Formula, Space group, Case, Theory, Remark, Result
praseodymium iron silicide (PrFeSi), "P4/nmm, tetragonal", -, PBEsol+DMFT, -, highest long-lived on-site d-electron moment in the paramagnetic (PM) phase 0.276 μB; highest instantaneous on-site magnetic moment of the d electrons 1.716 μB; ratio of the quasiparticle effective mass to the band mass 1.257
NbGeO4, "Cmmm, orthorhombic", "+2% biaxial strain parallel to (001), zero out-of-plane strain", PBEsol+DMFT, -, highest long-lived on-site d-electron moment in the paramagnetic (PM) phase 0.180 μB; highest instantaneous on-site magnetic moment of the d electrons 1.431 μB; ratio of the quasiparticle effective mass to the band mass 1.162
magnesium titanium oxide (MgTi2O4), "Cmcm, orthorhombic", under biaxial strain of +1.5% in the (001) plane, PBEsol+DMFT, -, highest long-lived on-site d-electron moment in the paramagnetic (PM) phase 0.227 μB; highest instantaneous on-site magnetic moment of the d electrons 1.340 μB; ratio of the quasiparticle effective mass to the band mass 1.468
barium copper oxide (Ba2CuO3), "Immm, orthorhombic", "ε_[010] = -1.2%, uniaxial", PBEsol+DMFT, -, highest long-lived on-site d-electron moment in the paramagnetic (PM) phase 0.050 μB; highest instantaneous on-site magnetic moment of the d electrons 0.688 μB; ratio of the quasiparticle effective mass to the band mass 1.199
Ti5Co4Ag intermetallic, "P4/mmm, tetragonal", -, PBEsol+DMFT, -, highest long-lived on-site d-electron moment in the paramagnetic (PM) phase 0.414 μB; highest instantaneous on-site magnetic moment of the d electrons 1.688 μB; ratio of the quasiparticle effective mass to the band mass 1.516
Y2TiMoCSi2, "Cm, monoclinic", ordered Cm structure with 33% unlike-atom pairs, PBEsol+DMFT, -, highest long-lived on-site d-electron moment in the paramagnetic (PM) phase 0.531 μB; highest instantaneous on-site magnetic moment of the d electrons 1.734 μB; ratio of the quasiparticle effective mass to the band mass 1.285
Sc3Ru2Fe, P4/mmm, at 12 GPa, PBEsol+DMFT, -, highest long-lived on-site d-electron moment in the paramagnetic (PM) phase 0.745 μB; highest instantaneous on-site magnetic moment of the d electrons 1.795 μB; ratio of the quasiparticle effective mass to the band mass 1.555
ZrCo5 intermetallic, "F-43m, cubic", -, PBEsol+DMFT, -, highest long-lived on-site d-electron moment in the paramagnetic (PM) phase 1.424 μB; highest instantaneous on-site magnetic moment of the d electrons 1.786 μB
BaRh3Sn2 intermetallic, "P6/mmm, hexagonal", -, PBEsol+DMFT, -, highest long-lived on-site d-electron moment in the paramagnetic (PM) phase 0.049 μB; highest instantaneous on-site magnetic moment of the d electrons 1.098 μB; ratio of the quasiparticle effective mass to the band mass 1.096
YZr2Co3, P4/mmm, -, PBEsol+DMFT, -, highest long-lived on-site d-electron moment in the paramagnetic (PM) phase 0.436 μB; highest instantaneous on-site magnetic moment of the d electrons 1.481 μB; ratio of the quasiparticle effective mass to the band mass 1.617
NbS2, R-3m, -, PBEsol+DMFT, -, highest long-lived on-site d-electron moment in the paramagnetic (PM) phase 0.161 μB; highest instantaneous on-site magnetic moment of the d electrons 1.675 μB; ratio of the quasiparticle effective mass to the band mass 1.117
lanthanum chromium ruthenium phosphide (La2CrRu3P4), "P-4m2, tetragonal", -, PBEsol+DMFT, -, highest long-lived on-site d-electron moment in the paramagnetic (PM) phase 2.455 μB; highest instantaneous on-site magnetic moment of the d electrons 3.008 μB
nickel silicide (Ni7Si), "Fm-3m, cubic", "ε_[111] = +1.2%, uniaxial", PBEsol+DMFT, -, highest long-lived on-site d-electron moment in the paramagnetic (PM) phase 0.264 μB; highest instantaneous on-site magnetic moment of the d electrons 1.043 μB; ratio of the quasiparticle effective mass to the band mass 1.867
Cr2Fe3Sn3 intermetallic, "Pmmm, orthorhombic", -, PBEsol+DMFT, -, highest long-lived on-site d-electron moment in the paramagnetic (PM) phase 2.891 μB; highest instantaneous on-site magnetic moment of the d electrons 3.314 μB
HfMn2Cu3 intermetallic, "P4/mmm, tetragonal", -, PBEsol+DMFT, -, highest long-lived on-site d-electron moment in the paramagnetic (PM) phase 3.443 μB; highest instantaneous on-site magnetic moment of the d electrons 3.599 μB
Co7Sn intermetallic, "Fm-3m, cubic", -, PBEsol+DMFT, -, highest long-lived on-site d-electron moment in the paramagnetic (PM) phase 1.084 μB; highest instantaneous on-site magnetic moment of the d electrons 1.739 μB; ratio of the quasiparticle effective mass to the band mass 2.502
CrPb, P213, -, PBEsol+DMFT, not the ground state, highest long-lived on-site d-electron moment in the paramagnetic (PM) phase 4.183 μB; highest instantaneous on-site magnetic moment of the d electrons 4.294 μB
FeBi2O6, Pnnm, at 5 GPa, PBEsol+DMFT, -, highest long-lived on-site d-electron moment in the paramagnetic (PM) phase 2.496 μB; highest instantaneous on-site magnetic moment of the d electrons 2.844 μB
lutetium manganese selenide (LuMn6Se8), "Fm-3m, cubic", "ε_[111] = -1%, uniaxial", PBEsol+DMFT, not the ground state, highest long-lived on-site d-electron moment in the paramagnetic (PM) phase 4.256 μB; highest instantaneous on-site magnetic moment of the d electrons 4.321 μB
Co2In2Cu intermetallic, "R3m, rhombohedral", -, PBEsol+DMFT, -, highest long-lived on-site d-electron moment in the paramagnetic (PM) phase 1.185 μB; highest instantaneous on-site magnetic moment of the d electrons 1.682 μB; ratio of the quasiparticle effective mass to the band mass 3.106
Rh2Co intermetallic, "C2/m, monoclinic", -, PBEsol+DMFT, -, highest long-lived on-site d-electron moment in the paramagnetic (PM) phase 1.045 μB; highest instantaneous on-site magnetic moment of the d electrons 1.766 μB; ratio of the quasiparticle effective mass to the band mass 1.981
sodium manganese fluoride (Na2MnF6), "C2/m, monoclinic", cell parameters taken from Ag2MnF6, PBEsol+DMFT, -, highest long-lived on-site d-electron moment in the paramagnetic (PM) phase 2.962 μB; highest instantaneous on-site magnetic moment of the d electrons 3.112 μB
manganese carbide (Mn2C), "I4/mcm, tetragonal", -, PBEsol+DMFT, -, highest long-lived on-site d-electron moment in the paramagnetic (PM) phase 0.525 μB; highest instantaneous on-site magnetic moment of the d electrons 2.013 μB; ratio of the quasiparticle effective mass to the band mass 1.629
cobalt indium manganese sulfide (Co2In3MnS8), "R-3m, rhombohedral", -, PBEsol+DMFT, -, highest long-lived on-site d-electron moment in the paramagnetic (PM) phase 3.928 μB; highest instantaneous on-site magnetic moment of the d electrons 4.058 μB